Computed values

Calculations on an O atom (bonded to 3 In and 1 Zn; 3.71 Å from the defect) at interstitial H (charge -1; as H on metal; nearest metals In at 1.8 Å, In at 2.1 Å, Zn at 2.5 Å, Ga at 2.5 Å and Zn at 3.2 Å) in amorphous mixed oxide of indium, gallium and zinc in the atomic proportions 4:2:3 with r²SCAN (remark: such values missed their lab check; a learned potential made the glass; usually not the lowest form at this charge) yield a quadrupole coupling C_Q of ¹⁷O of -1.66 MHz and a field-gradient asymmetry η of 0.64. With r²SCAN with semicore states, we obtain for an O atom (bonded to 3 In and 1 Ga at 1.96 to 2.28 Å) in amorphous mixed oxide of indium, gallium and zinc in the atomic proportions 4:1:1 (defect-free, melt-quenched sample 3) (remark: such values missed their lab check; a learned potential made the glass) a quadrupole coupling C_Q of ¹⁷O of -1.66 MHz.